Simulation summary

Compound	Space group	Case	Method	Surface energy γ [J m⁻²]	lab value
Ru₂RhGe₃	P2₁2₁2₁	(101) face	DFT-r2SCAN	1.56	-
NiPdBe	P4/nmm	(001) face	r²SCAN+rVV10	1.95	-
Sr₃B₂N₄	Pm3̄m	(110) face	r²SCAN+rVV10	1.19	-
NiZn₃	I4/mmm	(112) face, no spin	DFT-r2SCAN	1.20	-
ZrVZn₄	F4̄3m	(110) face	DFT-r2SCAN	1.72	-
BiFeO₄	I4₁md	(110) face	r²SCAN+U+rVV10	1.28	-
Lu₂CuAl₃	R3̄m	(101̄7) face	DFT-r2SCAN	1.62	-
Mg₂Pd₄InSn	R3̄m	(0001) face	DFT-r2SCAN	1.20	-
ZnBeGe2N4	I-4	(100) surface	DFT-r2SCAN	2.51	-
Pt₅Ga₃	Cmmm	(110) face	DFT-r2SCAN	1.21	-
orthorhombic CaZrO₃	-	(112) face	DFT-r2SCAN	1.37	-
MgTi₂O₄	Cmcm	(131) face	DFT-PBEsol	1.37	-
AlSbO4	P2/c	(22-1) surface	DFT-r2SCAN	1.56	-
HgGa₂O₄	C2/m	(100) face	DFT-r2SCAN	0.81	-
CaO	P6₃/mmc	(101̄3) face	DFT-r2SCAN	1.26	CaO (Fm-3m): mean surface energy 1.3 J/m²
Y4Ir3	I4/mmm	(001) surface	DFT-r2SCAN	0.82	-
Fe₂PtSi	F4̄3m	(210) face	DFT-r2SCAN	1.86	-
HgIn₄As₄Se	R3m	(112̄3) face	r²SCAN+rVV10	0.68	-
NiAl₂GeO₆	R3	(011̄2) face	r²SCAN+U	1.67	-
Ca₉Si₄O₁₆(O₂)	P2₁	(100) face	DFT-r2SCAN	0.85	-
MoSi2-type HfPd₂	-	(110) face	DFT-r2SCAN	1.61	-
Ta2PtSe7	C2/m	(201) surface	r²SCAN+rVV10	0.29	-
SrBeF₄	Pnma	(210) face	DFT-r2SCAN	0.44	-
orthorhombic CaHfO₃	-	(100) face	DFT-r2SCAN	1.50	-
ZnBe₂S₃	P6₁	(112̄0) face	DFT-r2SCAN	0.57	-
BiGeSe₂I	C2/m	(101̄) face	r²SCAN+D4	0.26	-
Cd₂(SO₄)S	I4̄2d	(112) face	DFT-r2SCAN	0.37	-
SrLuMgGa₂Se₆F	P312	(21̄1̄2) face	r²SCAN+rVV10	0.47	-
Ag₂In₂SeS₃	C2	(110) face	r²SCAN+rVV10	0.52	-
Ac₃CBi	Pnma	(101) face	DFT-r2SCAN	0.60	-
BaSrIrTaO₆	F4̄3m	(110) face	DFT-r2SCAN	1.61	-
Ca₃HfSnO₇	Cc	(100) face	DFT-r2SCAN	0.97	-